- GaB2As2Sb (space group Imm2), (100) surface, 7.1 Å film: PBEsol ionization potential 4.70 eV
- Ir$_{5}$Ta$_{3}$ (space group Cmmm, no. 65), Ag at the Ir position (AgIr) (site 1 of 3), substituted fraction x = 1/20: TASK density of states within about 0.4 eV of the Fermi level 0.592 states/eV per atom
- ordered IrPt$_{3}$Ge$_{0.5}$Si$_{3.5}$ (space group Pm, no. 6), neutral Pt interstitial (Pt$_\text{i}$), 32-atom host supercell: r2SCAN largest shift of a host atom 0.442 Å
- GaSc$_{4}$Te$_{2}$Se (space group P2/m, no. 10), neutral Te monovacancy (VTe) (site 1 of 2), 32-atom host supercell: PBEsol density of states within about 0.4 eV of the Fermi level 0.495 states/eV per atom
- VMnRbBr$_{6}$ (space group P312, no. 149), (11-20)-oriented surface, 6.7 Å thin film: PBEsol electron affinity 5.07 eV
- BaSbSe$_{2}$F (space group P2$_{1}$/c, no. 14), nanosheet, 2L: SevenNet-0+D3(BJ) (machine-learned potential) cleavage energy 0.49 J/m²
- Te$_{2}$SeO$_{7}$, vanadium at the Te position in a sheet, substituted fraction x = 1/8: PBEsol net spin moment of the cell 1 μB, largest spin moment on one atom 0.698 μB
- ordered Sb$_{2}$Se$_{1.5}$Te$_{1.5}$, nanosheet: HSE06 calculated widest gap near the Fermi level 0.945 eV, calculated gap between filled and empty levels 0.945 eV
- ordered In$_{0.25}$Al$_{0.75}$BAs$_{2}$ (space group Cm, no. 8), Sb at the As position (SbAs) (site 6 of 8), substituted fraction x = 1/24: r2SCAN lattice constant a 6.486 Å, lattice constant b 3.744 Å, lattice constant c 25.20 Å, mean distance from the doped site to its 4 nearest neighbours 2.439 Å, change in volume per atom 1.047 %
- NbTa$_{4}$TiC$_{6}$ (space group P3m1, no. 156), neutral C monovacancy (VC) (site 1 of 6), relative to the pure elements, supercell of 48 atoms: r2SCAN (remark: doubtful) defect formation energy 0.96 eV
- famatinite Cu$_{3}$SbS$_{4}$, Co at the Sb position (CoSb), substituted fraction x = 1/4: r2SCAN substitution energy -0.29 eV
- Ti$_{9}$Ge$_{2}$Te$_{16}$ (space group R3m, no. 160), well-separated dopants: r²SCAN+rVV10 density of states within about 0.4 eV of the Fermi level 0.484 states/eV per atom, interaction energy of the pair (negative for attraction) 0.143 eV
- Cu$_{2}$CaGe (space group P6$_{3}$/mmc, no. 194): HSEsol calculated band gap 0.00 eV
- Ta$_{2}$Ca$_{2}$O$_{7}$ (space group C2/m, no. 12), (110)-oriented surface, 16.3 Å thin film: HSE12+SOC calculated smallest direct gap 6.150 eV
- SiS$_{2}$ (space group P2$_{1}$/c, no. 14): RS-DDH calculated widest gap near the Fermi level 4.775 eV, calculated gap between filled and empty levels 4.775 eV
- MoOCl$_{4}$ (space group I4, no. 79), F at the O position (FO), substituted fraction x = 1/4: LDA (remark: doubtful: it includes the strain energy of another functional's geometry) substitution energy -0.64 eV
- ZnPt$_{2}$CaSi (space group P4/nmm, no. 129), neutral Pt-on-Si antisite defect (PtSi), 30-atom host supercell: r²SCAN+SOC density of states within about 0.4 eV of the Fermi level 0.408 states/eV per atom
- AlGaInN$_{3}$ (space group Cc, no. 9), Cd at the In position (CdIn), substituted fraction x = 1/6: r²SCAN+D4 net spin moment of the cell 0.980 μB, largest spin moment on one atom 0.158 μB
- Al$_{3}$Pd (space group Pnma, no. 62): BEEF-vdW (remark: doubtful: it includes the strain energy of another functional's geometry) energy of formation -0.42 eV per atom
- LaS2 (space group Pnma), (100) surface, 8.0 Å film: PBEsol ionization potential 5.87 eV
- Na2CrF4 (space group P21/c), (010) surface, 18.7 Å film: r2SCAN net moment 0.57 μB per atom
- Se (space group Cmcm, no. 63), (001)-oriented surface, 11.3 Å thin film: HSE06 calculated band gap 0.00 eV [measured: bulk Se (trigonal): band gap = 1.8 eV (300 K, direct)]
- Ni$_{3}$Ta (space group Pm-3n, no. 223), neutral Ta-on-Ni antisite defect (TaNi), 32-atom host supercell: PBEsol density of states within about 0.4 eV of the Fermi level 0.697 states/eV per atom
- SrAuP (space group I41md), (100) surface, 10.7 Å film: rev-vdW-DF2 (remark: doubtful: it includes the strain energy of another functional's geometry) surface energy 1.05 J/m²